DFT results

* diffusion of the pair of substitutional P and a vacancy on Si sites along the Σ11 (113)[1-10] symmetric tilt grain boundary in fluorite NiSi2: DFT (PBEsol) (remark: not checked against measurements) energy of the defect at the boundary minus that of the same defect in bulk NiSi2 -0.85 eV